First-principles data

r2SCAN+D4 run on GaAgRbF5 (space group #47) finished: computed VBM–CBM gap = 3.62 eV
DFT (PBEsol) run on Al7Cu (space group #123), in the unit cell of AgAl7 finished: phonon-limited basal-plane resistivity at room temperature = 5.593 uOhm cm, c-axis ρ_e-ph at room temperature = 6.417 uOhm cm, λ_ep = 0.566, electronic MFP λ_e (T = 300 K) = 11.03 nm
rVV10 run on Hf2ZrSe4Te2 (space group #156) finished: elastic modulus C33 = 43.03 GPa, elastic modulus C44 = 11.45 GPa, Hill-averaged Poisson ratio = 0.238
DFT (PBEsol) run on InAgI4 (space group #82) finished: bulk modulus B_0 = 7 GPa
hybrid DFT (HSE06) run on NbCrSr2O6 (space group #12), at a pressure of 6 GPa (remark: not the ground state) finished: longest O–neighbour distance in the first coordination sphere = 1.956 angstrom, relative volume variation = -3.073 %
HSE06+D3 run on AsSBr (space group #11) finished: computed VBM–CBM gap = 1.92 eV [expt.: AsSBr (phase not stated): optical gap 2.67 eV (absorption edge)]
DFT (PBEsol) run on GaAl3P2Bi2 (space group R3m) finished: lowest q = 0 optical phonon frequency ν_opt (minus sign if imaginary) = 26.00 cm⁻¹
PET-OMat-S (machine-learned potential) run on LaRu2GeAs (space group I4mm) finished: volume = 19.0 Å3/atom